Simulation summary

Calculations on a neutral W-on-Mo antisite in WMoS2Te2 (P3m1) (24-atom cell, from the pure elements) with LAK (remark: doubtful: it includes the strain energy of another functional's geometry) yield a defect formation energy of 0.50 eV.
Calculations on the point defect Cs$_{\mathrm{Rb}}$ in Rb$_{2}$Pt$_{3}$S$_{4}$ (Fmmm, orthorhombic) (sublattice concentration 1/8) with PBE0@PBE yield a theoretical widest gap near the Fermi level of 3.227 eV and a theoretical gap between filled and empty levels of 3.227 eV.
Calculations on an ultrathin sheet of CuO with PBE yield a density of states within about 0.4 eV of the Fermi level of 0.446 states/eV per atom.
Calculations on ordered Mg$_{0.8}$Cd$_{0.2}$Se (Cm, monoclinic) with PBE+D3(BJ) yield a theoretical widest gap near the Fermi level of 1.853 eV and a theoretical gap between filled and empty levels of 1.853 eV.
Calculations on Zr substituting for Li in CsCl-type LiHg (Pm-3m) (1 in 16) with WC yield a density of states within about 0.4 eV of the Fermi level of 0.388 states/eV per atom.
With PET-OMat-S+D3(BJ) (machine-learned potential), we obtain for HfSn$_{2}$SSe$_{5}$ (Cm, monoclinic) (remark: without LO-TO splitting) a top optical phonon of 282 cm-1.
With vdW-DF-C09, we obtain for the point defect Ge$_{\mathrm{P}}$ in Ag$_{5}$PS$_{4}$Cl$_{2}$ (Amm2, orthorhombic) (sublattice concentration 1/4) (remark: doubtful: it includes the strain energy of another functional's geometry) a substitution energy of 0.46 eV.
With PBE, we obtain for the neutral point defect P$_{\mathrm{i}}$ in GaAlNP (P3m1, trigonal) (32-atom supercell at +0.8% (0001) epitaxial strain) a largest shift of a host atom of 1.013 Å.
With PET-MAD-S 1.6 (machine-learned potential), we obtain for the (001) surface of galena (PbS) (Fm-3m) (14.7 Å film) a surface energy of 0.27 J/m2.
With r2SCAN+SOC, we obtain for TiTaSi$_{4}$ (Amm2, orthorhombic) a density of states within about 0.2 eV of the Fermi level of 0.391 states/eV per atom.
With PBE+D3(BJ), we obtain for ordered Sn$_{0.75}$Si$_{0.25}$S$_{2}$ (C2/m, monoclinic) a theoretical smallest direct gap of 1.231 eV.
With PBE, we obtain for ordered In$_{0.6}$Ga$_{0.4}$P(100) surface (I-4m2, tetragonal) (d$_{slab}$ = 6.1 Å) an electron affinity of 4.65 eV.